Formula	Case	Theory	Remark	Rigid-band optical effective mass of the undoped host along the a axis at the same electron density [m0]	Drude optical mass parallel to b for the undoped host bands rigidly filled with the same number of conduction electrons [m0]	c-axis optical effective mass of the undoped host at the same electron density in the rigid-band approximation [m0]
MgZnO₂ (Pmc21) with 6.25% of the Mg sites occupied by Ce (1.3×10²¹ cm⁻³)	atomically ordered alloy, neutral dopants on a regular lattice, r2SCAN cell of the dopant-free crystal, SOC off	LAK on r2SCAN geometries	the same calculation in HSE06 missed its lab check	0.496	0.514	0.505
MgZnO₂ (Pmc21) with 12.5% of the Zn sites occupied by In (2.6×10²¹ cm⁻³)	atomically ordered alloy, neutral dopants on a regular lattice, r2SCAN cell of the dopant-free crystal, SOC off	LAK on r2SCAN geometries	the same calculation in HSE06 missed its lab check	0.587	0.606	0.596